Calculated properties

Task: estimate the rev-vdW-DF2 result for the reaction Mo(CH2CHCH2)Cp(CO)2* → Mo(CH2CHCH2)Cp(CO)* + CO* on Mo(110) precovered with 4.6 O per nm² (lateral cell area: 1.75 nm²) (remark: this method missed its lab check on clean surfaces' barriers; any barrier to entering the layer is left out).
Answer: transition-state level on the energy profile, with the gas-phase reactant as zero -4.39 eV

Q: What does RPBE//rev-vdW-DF2 give for CH3CH2OH* dissociation into CH3CHOH* + H* on the Rh(111) surface at an acac coverage of 1.9 nm⁻² (1.57 nm² cell, acac: acetylacetonate) (remark: any barrier to entering the layer is left out)?
A: The transition-state level on the energy profile, with the gas-phase reactant as zero is 1.18 eV.

Q: What does r2SCAN+rVV10//rev-vdW-DF2 give for the reaction HCHO* → HCO* + H* on Ru(0001) precovered with 1.3 dmbd per nm² (1.59 nm² cell, dmbd: 2,3-dimethylbutadiene) (remark: the same calculation in rev-vdW-DF2 missed its lab check on clean surfaces' barriers; any barrier to entering the layer is left out)?
A: The transition-state level on the energy profile, with the gas-phase reactant as zero is -1.55 eV.

Q: What does RPBE//rev-vdW-DF2 give for the reaction IrCp(CO)2* → Ir(cyclo[CCHCHCHCH])(CO)2* + H* on Ir(111) precovered with 1.9 (Cp) per nm² (lateral cell area: 1.61 nm²) (remark: the layer has a lower arrangement that the search missed)?
A: The transition-state level on the energy profile, with the gas-phase reactant as zero is 0.28 eV and the difference in gas-referenced transition-state energy between the covered and clean surfaces (covered − clean) is 0.96 eV.

Task: estimate the optB88-vdW//rev-vdW-DF2 result for SiH3N(C(CH3)(NCH(CH3)2))(CH(CH3)2)* → SiH2N(C(CH3)(NCH(CH3)2))(CH(CH3)2)* + H* on Ni/Si-terminated NiSi(010) (axes b < a < c) (remark: the same calculation in rev-vdW-DF2 missed its lab check).
Answer: transition-state level on the energy profile, with the gas-phase reactant as zero -2.17 eV